DFT results

Calculations on Co₄GeSi₃ [R3] (under an applied pressure of 7.5 GPa) with DFT-PBE yield a volume per atom of 10.9 Å3/atom.
With revTPSS, we obtain for InAl4Sb5 [R3m] (remark: doubtful: it includes the strain energy of another functional's geometry) an E_f of -0.07 eV/atom.
Calculations on VSn₂Se₆ [P3̄m1] with PBE+D3(BJ) yield a calculated band gap Eg of 0.00 eV.
Calculations on Pb2CdWO6 [Imm2] with DFT-PBEsol yield a frequency of the lowest Γ-point optical mode (negative values denote imaginary frequencies) of -79.59 cm-1.